[DFT (PBEsol)] LaMn2Si2N (space group Cmmm), +0.5% uniaxial strain along [100]: magnetic moment = 0.00 μB/atom
[PET-OMat-S (machine-learned potential)] orthorhombic CdMgS2 (space group #31): volume = 24.6 Å³/atom